Within r²SCAN+rVV10, triclinic C₁₈H₂₀Cl₆N₂O₂Pt (#2) is found to have a magnitude of e²qQ/h at the O site of 8.67 MHz and a highest pure quadrupole resonance frequency of oxygen of 2.36 MHz.
hexagonal Ga₃Sc₁₀As₃ (#189) was studied in r2SCAN meta-GGA, where its magnitude of e²qQ/h at the As site equals 49.8 MHz and its highest pure quadrupole resonance frequency of arsenic equals 25.2 MHz.
Within r2SCAN meta-GGA, monoclinic ZnPt₃Mn (#15) is found to have a magnitude of e²qQ/h at the Zn site of 7.75 MHz and a highest pure quadrupole resonance frequency of zinc of 2.32 MHz.
hexagonal ZnPtTi (#194) was studied in r2SCAN meta-GGA, where its magnitude of e²qQ/h at the Zn site equals 13.0 MHz and its highest pure quadrupole resonance frequency of zinc equals 3.91 MHz.
CsVOF4 (Pnma) was studied in r2SCAN meta-GGA, where its magnitude of e²qQ/h at the V site equals 0.824 MHz, its highest pure quadrupole resonance frequency of vanadium equals 0.175 MHz, its electric field gradient V_zz at O equals -0.98 ×10²¹ V/m², its O-site field-gradient asymmetry parameter equals 0.04, its magnitude of e²qQ/h at the O site equals 0.608 MHz and its highest pure quadrupole resonance frequency of oxygen equals 0.182 MHz.
triclinic CsGeTaS₅ (#2) was studied in r²SCAN+rVV10, where its magnitude of e²qQ/h at the Ge site equals 26.9 MHz, its highest pure quadrupole resonance frequency of germanium equals 4.35 MHz, its electric field gradient V_zz at Ta equals 7.56 ×10²¹ V/m², its Ta-site field-gradient asymmetry parameter equals 0.81, its magnitude of e²qQ/h at the Ta site equals 580 MHz and its highest pure quadrupole resonance frequency of tantalum equals 116 MHz.
monoclinic MgCuF₅ (#14) was studied in r2SCAN meta-GGA, where its magnitude of e²qQ/h at the Mg site equals 9.89 MHz and its highest pure quadrupole resonance frequency of magnesium equals 2.78 MHz.
rhombohedral In₂ZnCa₄ (#166) was studied in r2SCAN meta-GGA, where its magnitude of e²qQ/h at the In site equals 31.1 MHz and its highest pure quadrupole resonance frequency of indium equals 5.18 MHz.
monoclinic V₂Ti₂C₃ (#12) was studied in r2SCAN meta-GGA, where its magnitude of e²qQ/h at the V site equals 7.98 MHz and its highest pure quadrupole resonance frequency of vanadium equals 1.66 MHz.
monoclinic Zn₁₁CoSr (#12) was studied in r2SCAN meta-GGA, where its magnitude of e²qQ/h at the Co site equals 26.2 MHz and its highest pure quadrupole resonance frequency of cobalt equals 5.61 MHz.
monoclinic VTi₂Te₆ (#12) was studied in r²SCAN+rVV10, where its magnitude of e²qQ/h at the V site equals 4.77 MHz and its highest pure quadrupole resonance frequency of vanadium equals 0.936 MHz.
orthorhombic ScPdBaS₃ (#63) was studied in r2SCAN meta-GGA, where its magnitude of e²qQ/h at the Sc site equals 6.20 MHz and its highest pure quadrupole resonance frequency of scandium equals 1.33 MHz.
tetragonal ordered Hf₀.₅Zr₀.₅O₂ (#109) was studied in r2SCAN meta-GGA, where its magnitude of e²qQ/h at the Zr site equals 25.6 MHz and its highest pure quadrupole resonance frequency of zirconium equals 7.67 MHz.
rhombohedral ZnMgTeSe (#160) was studied in r²SCAN+rVV10, where its magnitude of e²qQ/h at the Zn site equals 0.724 MHz, its highest pure quadrupole resonance frequency of zinc equals 0.217 MHz, its electric field gradient V_zz at Te equals -7.91 ×10²¹ V/m², its Te-site field-gradient asymmetry parameter equals 0.00, its electric field gradient V_zz at Se equals 5.54 ×10²¹ V/m² and its Se-site field-gradient asymmetry parameter equals 0.00.
orthorhombic PdRhRuTa (#47) was studied in r2SCAN meta-GGA, where its magnitude of e²qQ/h at the Pd site equals 34.6 MHz and its highest pure quadrupole resonance frequency of palladium equals 9.40 MHz.
Within r²SCAN+U, SrFeBP2O8(OH)2 (C2/c) is found to have a magnitude of e²qQ/h at the B site of 0.439 MHz, a highest pure quadrupole resonance frequency of boron of 0.251 MHz, an electric field gradient V_zz at P of 3.62 ×10²¹ V/m² and a P-site field-gradient asymmetry parameter of 0.94.
rhombohedral In₂Au₉La (#166) was studied in r2SCAN meta-GGA, where its magnitude of e²qQ/h at the In site equals 33.0 MHz and its highest pure quadrupole resonance frequency of indium equals 5.49 MHz.
Within r2SCAN meta-GGA, Ca3Ta3NbN8 (R-3m) is found to have a magnitude of e²qQ/h at the Ta site of 476 MHz, a highest pure quadrupole resonance frequency of tantalum of 102 MHz, an electric field gradient V_zz at Nb of -0.87 ×10²¹ V/m², a Nb-site field-gradient asymmetry parameter of 0.00, a magnitude of e²qQ/h at the Nb site of 6.77 MHz and a highest pure quadrupole resonance frequency of niobium of 1.13 MHz.
Within r2SCAN meta-GGA, Ca6N3HBr2 (P-3m1) is found to have a magnitude of e²qQ/h at the Br site of 81.3 MHz and a highest pure quadrupole resonance frequency of bromine of 40.6 MHz.
Within r2SCAN meta-GGA, orthorhombic VTiB₂ (#38) is found to have a magnitude of e²qQ/h at the V site of 2.27 MHz and a highest pure quadrupole resonance frequency of vanadium of 0.487 MHz.
tetragonal Yb₂KCsP₂ (#99) was studied in r²SCAN+rVV10, where its magnitude of e²qQ/h at the K site equals 1.57 MHz and its highest pure quadrupole resonance frequency of potassium equals 0.785 MHz.
P-copper(I) tetrathiomolybdate was studied in r²SCAN+rVV10, where its magnitude of e²qQ/h at the Mo site equals 1.59 MHz, its highest pure quadrupole resonance frequency of molybdenum equals 0.477 MHz, its electric field gradient V_zz at S equals 3.43 ×10²¹ V/m², its S-site field-gradient asymmetry parameter equals 0.92, its magnitude of e²qQ/h at the S site equals 5.75 MHz and its highest pure quadrupole resonance frequency of sulfur equals 3.26 MHz.
Within r²SCAN+rVV10, CsGaSnS4 (P21/m) is found to have a magnitude of e²qQ/h at the Ga site of 10.7 MHz, a highest pure quadrupole resonance frequency of gallium of 5.82 MHz, an electric field gradient V_zz at Sn of -8.96 ×10²¹ V/m² and a Sn-site field-gradient asymmetry parameter of 0.46.
Within r²SCAN+U, trigonal UKRbBr₆ (#163) is found to have a magnitude of e²qQ/h at the K site of 0.956 MHz, a highest pure quadrupole resonance frequency of potassium of 0.478 MHz, an electric field gradient V_zz at Br of 9.92 ×10²¹ V/m², a Br-site field-gradient asymmetry parameter of 0.34, a magnitude of e²qQ/h at the Br site of 74.0 MHz and a highest pure quadrupole resonance frequency of bromine of 37.7 MHz.